First-principles data

substitutional Si on an Al site near the amorphous Al₂O₃/amorphous SiO₂ interface, 0.1 Å into the amorphous Al2O3 from interface 2, at a site bonded to 4 O, Fermi level at the VBM of amorphous Al2O3, against Si and fcc Al | HSE (remark: one site in one model; includes a wider rearrangement of the stack; not converged with the cell's size; a hybrid's energy for a metal is a doubtful reference; not checked against measurements) | formation energy (q = -1) 6.49 eV